Calculated properties

* amorphous SiO2 with a surface OH concentration of 4.1 × 10¹⁴ cm⁻², etch step (*O)SiF3 + PF3(g) → *OPF2 + SiF4(g) (PF3 breaking the last Si-O back bond; once the site has reacted with 2 HF), Si site, reactant r(Si-F) = 1.56, 1.57, 1.57 Å and r(Si-O) = 1.60 Å, rupture of the 1.60 Å bond, A_cell = 1.45 nm²: r2SCAN+rVV10 (remark: one patch of a glass that a learned potential made; one site of one small amorphous model; the surface is metastable, as it has a lower form; charges from the smooth valence density) atoms-in-molecules charge on the reacting silicon atom in the transition structure 3.30 e, atoms-in-molecules charge on the reacting oxygen atom in the transition structure -1.52 e, atoms-in-molecules charge on the reacting phosphorus atom in the transition structure 2.25 e, atoms-in-molecules charge on the reacting fluorine atom in the transition structure -0.82 e
* β-Si3N4(0001) surface with 6.0 OH groups and 6.0 NH groups per nm², etch step (*N)2(*NH)Si(OH) + HF(g) → (*N)2(*NH)SiF + H2O(g) (HF replacing OH, with a neighbouring group of the surface as the proton's relay), 1.50 nm² supercell: r2SCAN+rVV10 (remark: the saddle covers only a later part of the step; the surface is metastable, as it has a lower form; charges from the smooth valence density) atoms-in-molecules charge on the reacting silicon atom in the transition structure 3.12 e, atoms-in-molecules charge on the reacting nitrogen atom in the transition structure -1.92 e, atoms-in-molecules charge on the reacting oxygen atom in the transition structure -1.38 e, atoms-in-molecules charge on the reacting fluorine atom in the transition structure -0.86 e